Computed values

r2SCAN+rVV10 gives the etch step (*Si)SiH(OH)2 + HF(g) + H2O(g) → *SiH + H2O(g) + SiHF(OH)2(g) (HF breaking the last Si-Si back bond, with H2O as the proton's relay) on Si(111) with one H bonded to every outermost Si atom (1.15 nm² supercell) a zero-point energy contribution to the activation energy from the adsorbed state of -0.05 eV, a zero-point correction to the apparent activation barrier, measured from the separated reactants of 0.16 eV, a ZPE correction to the coadsorption energy of the two reactant molecules before reaction of 0.21 eV and a ZPVE correction to ΔE_rxn (separated products relative to separated reactants) of 0.01 eV.

r2SCAN+rVV10 gives the etch step (*Ge)2(*GeH)GeH + MeOH(g) → (*Ge)2(*GeH)Ge(OCH3) + H2(g) (MeOH replacing H) on Ge(100)(2×1) with two H atoms per dimer (one on each Ge) (cell area 1.28 nm²) a zero-point contribution to the activation barrier measured from the adsorbed reactant of -0.12 eV, a ZPE(TS) − ZPE(separated reactants) of -0.11 eV, a zero-point contribution to the adsorption energy of the reactant of 0.01 eV and a ΔE_ZPE (separated reactants → separated products) of -0.19 eV.

r2SCAN+rVV10 predicts that the etch step *MoO + *F → MoOF(g) (the Mo is an adatom, and takes F from the terrace) on Mo(110) with 0.9 F per nm² on its terrace (1.12 nm² cell) has a ZPE correction to the activation energy of -0.01 eV.

r2SCAN+rVV10 gives the etch step SF6(g) → 2 F (each on 2 Hf) + SF4 (on 1 O) (SF6 breaking its S-F bond) on clean monoclinic HfO₂(001) surface (1.06 nm² supercell) (remark: the surface is metastable, as it has a lower form) a zero-point energy contribution to the activation energy from the adsorbed state of -0.12 eV, a zero-point correction to the apparent activation barrier, measured from the separated reactants of -0.10 eV, a zero-point energy contribution to the adsorption energy prior to reaction of 0.01 eV and a ZPE correction to the reaction energy (separated reactants → product) of 0.00 eV.

r2SCAN+rVV10 predicts that the reaction NH3(g) → NH2* + H* (dissociative adsorption; NH2 goes to the Al atom and H to the N atom) at two top atoms that surface each other across a trough (bare Al and bare N) on adsorbate-free AlN(10-10) (1.23 nm² supercell) has a ZPE contribution to the surface reaction barrier E_a, referenced to the adsorbed reactant of -0.14 eV, a ΔZPE of the transition state relative to the separated reactants of -0.03 eV, a ZPE contribution to the adsorption energy of the precursor state before reaction of 0.11 eV and a ZPE correction to the reaction energy, separated reactants → product of 0.04 eV.

r2SCAN+rVV10 predicts that the etch step (*O)2Si(OH)2 + H2O(g) + H2O(g) → (*O)Si(OH)3 + *OH + H2O(g) (H2O breaking the Si-O back bond, with a second H2O as the proton's relay; once the site has reacted with 1 H2O) on a-SiO₂ (4.1 OH/nm²) (initial d(Si-O) = 1.62, 1.63, 1.63, 1.64 Å at the reacting Si, 1.63 Å bond broken, cell area 1.45 nm²) (remark: one patch of a glass that a learned potential made; one site of one small amorphous model; the surface is metastable, as it has a lower form) has a zero-point contribution to the activation barrier measured from the adsorbed reactant of 0.00 eV, a ZPE(TS) − ZPE(separated reactants) of 0.22 eV, a ZPE correction to the coadsorption energy of both molecules before reaction of 0.22 eV and a ΔE_ZPE (separated reactants → separated products) of 0.09 eV.

r2SCAN+rVV10 gives the ligand transfer F* + SiCl2(CH3)2 → Cl* + SiFCl(CH3)2, which hands Cl to a top Ga atom (originally bonded to 5 F) on fivefold site on the (01-12) surface of GaF₃ (2.01 nm² supercell) a zero-point energy contribution to the activation energy from the adsorbed state of -0.01 eV, a zero-point correction to the apparent activation barrier, measured from the separated reactants of 0.02 eV and a zero-point energy contribution to the adsorption energy prior to reaction of 0.03 eV.

r2SCAN+rVV10 gives the etch step *Mg + *OH + HCl(g) → *Mg-Cl + H2O(g) (HCl turning OH into H2O; once the site has reacted with 1 HCl) on bare MgO(100) slab (cell area 1.41 nm²) a zero-point contribution to the activation barrier measured from the adsorbed reactant of -0.05 eV, a ZPE(TS) − ZPE(separated reactants) of -0.03 eV, a zero-point contribution to the adsorption energy of the reactant of 0.02 eV and a ΔE_ZPE (separated reactants → separated products) of 0.04 eV.

r2SCAN+rVV10 predicts that the etch step *IrO2 + *O → IrO3(g) (the Ir is an adatom, and takes O from the terrace) on Ir(111) with its terrace covered by 1.0 O per nm² (1.02 nm² supercell) has a ZPE correction to the activation energy of -0.02 eV.

r2SCAN+rVV10 predicts that the reaction H* + H* → H2(g) (recombinative desorption) at neighbouring atoms of two dimers in one row (Si-H and Si-H) on hydrogen-terminated Si(001)-2×1 surface with one carbon atom just beneath the reaction site (2.36 nm² supercell) has a zero-point energy correction to the activation energy of -0.15 eV and a ZPE correction to the reaction energy, with separated products as the final state of -0.17 eV.

r2SCAN+rVV10 predicts that the reaction N-H* + Si2H6 → N-SiH3* + SiH4 (first ligand exchange) on beta-Si₃N₄ (0001) surface, 6.0 NH₂/nm² + 6.0 NH/nm² (1.50 nm² supercell) has a ZPE contribution to the surface reaction barrier E_a, referenced to the adsorbed reactant of -0.07 eV, a ΔZPE of the transition state relative to the separated reactants of -0.02 eV, a ZPE contribution to the adsorption energy of the precursor state before reaction of 0.05 eV and a ZPE(separated products) − ZPE(separated reactants) of -0.06 eV.

r2SCAN+rVV10 predicts that the etch step (*Si)2(*SiF)GeF + F(g) → (*Si)2GeF2 + *SiF• (F• breaking the Ge-Si dimer bond, from the Ge side) on 2×1-reconstructed Si₀.₅Ge₀.₅(100) surface, one F per dimer atom (starting geometry around one Ge atom: Ge-F bond of 1.74 Å, Ge-Si bonds of 2.40, 2.41 and 2.46 Å, in a cell of 1.22 nm²) (remark: its electronic state is in doubt; one random arrangement of the alloy) has a zero-point energy (ZPE) contribution to the barrier height, relative to the path's starting point of -0.01 eV and a zero-point correction to the apparent activation barrier, measured from the separated reactants of 0.03 eV.